First-principles data

DFT-PBEsol run on bixbyite In2O3 (Ia-3), Ge on In's site, S6-symmetric In site, charge +1 finished: radial distance R of the 6 nearest O atoms from Ge = 1.97 Å, k_stretch(Ge–O) for the 6 nearest O atoms = 3.4 eV/Å²